First-principles data

PBEsol ΔSCF on r2SCAN+rVV10 geometries run on clean Co(0001), surface Co atom (bonded to 9 Co, and to Br of the adsorbate; 0.1 Å above the adsorbate-free surface's top heavy atom; one of 3 alike) beside reacted HBr (split into Br (on Co) and H (on Co)), coverage 1.19 × 10¹⁴ cm⁻² (remark: its calibration, in a metal, may not carry over; other products may be lower; about the mean of a spin-split line) finished: core-level Co 2p3/2 binding energy (from the Fermi level, calibrated to one measured line) = 778.14 eV
PBEsol ΔSCF on r2SCAN+rVV10 geometries run on adsorbate-free (111) surface of CoSi2 with Si/Co/Si as its top three atomic layers, surface Co atom (bonded to 7 Si, and to C of the adsorbate; 0.4 Å below the adsorbate-free surface's top heavy atom) beside reacted CF3 (split into CF2 (on Co and Si) and F (on Si)), coverage 0.91 × 10¹⁴ cm⁻² (remark: its lab check passed, but had no case like this; its calibration, in a metal, may not carry over; other products may be lower) finished: core-level Co 2p3/2 binding energy (from the Fermi level, calibrated to one measured line) = 778.57 eV